| Compound | Symmetry | Case | Functional | Calculated band gap [eV] | measured |
|---|---|---|---|---|---|
| Sc₂Ni₉Ga | P4/mmm | (001) in-plane biaxial strain of +1.2% | DFT (LDA) | 0.0 | - |
| KLaTa₂O₆ | Fm3̄m | - | DFT (LDA) | 0.0 | - |
| Zr₃SnSe₂Te₆ | P2/m | - | r²SCAN+rVV10 | 0.0 | - |
| C₄H₈N₂O₄ | C2/m | at p = 4 GPa | r²SCAN+D3(BJ) | 3.2 | - |
| C3Te2 | Cmce | - | HSE06+D3(BJ) | 0.9 | - |
| zinc sulfide | I4/m | - | DFT-HSE06 | 3.3 | ZnS (cubic, F-43m): band gap = 3.68 eV (298 K) |
| Cs₂BaPb₂Te₄ | C2/m | - | evGW0@r²SCAN | 1.6 | - |
| AlGaN₂ | P3m1 | +2.4% axial strain along [112̄0] at fixed cross-section | DFT-PBEsol | 2.2 | - |
| InAl4P2As3 | Imm2 | on the lattice of InGa4P2As3 | vdW-DF | 1.0 | - |
| BeAg2SnSe4 | I-42m | -1% biaxial strain in the (001) plane | DFT-PBEsol | 0.0 | - |
| Ti3V3Ir2 | R32 | - | DFT-HSE06 | 0.0 | - |
| Ba₄Sr₃MgSi₄ | Pm | - | DFT-HSE06 | 0.5 | - |
| BeCdHg₄Zn₂Te₈ | Cm | - | DFT-HSE06 | 0.8 | - |
| Ag6SeO6 | R-3 | +2% biaxial strain in the (11-20) plane | DFT-HSE06 | 0.9 | - |
| SrZrSbPO₈ | Cm | keeping the SrZrSbAsO₈ lattice | DD-RSH-CAM | 7.0 | - |
| La₂NiZnO₆ | C2/m | - | DFT-HSE06 | 2.1 | - |
| CsScMnI₆ | P312 | - | B1WC | 3.1 | - |
| Sn₃PbO₈ | Pm | (001) in-plane biaxial strain of +2%, no out-of-plane cell relaxation | DFT-r2SCAN | 0.6 | - |
| Mg₂Pt₂ZnIn | P4̄m2 | at p = 2 GPa | DFT-HSE06 | 0.0 | - |
| Mg₃MoN₄ | Pmn2₁ | (010) in-plane biaxial strain of +0.75% | DFT-PBEsol | 3.1 | - |
| Ca₄Au₂S | P2₁/m | - | DFT-PBEsol | 0.0 | - |
| Ag2NiSn | P4/nmm | - | DFT-r2SCAN | 0.0 | - |
| Bi₂SiN₂O₂ | P3̄m1 | keeping the Bi₂CN₂O₂ lattice | DFT (LDA) | 0.2 | - |
| SrAsP | Pna2₁ | - | DD-RSH-CAM | 1.8 | - |